According to HSE06, a Nb(Ti) center in ordered Hf0.5Ti0.5O2 in No. 88 has a transition level above valence band (+1/0) of 3.89 eV and a transition level below conduction band (+1/0) of 1.07 eV.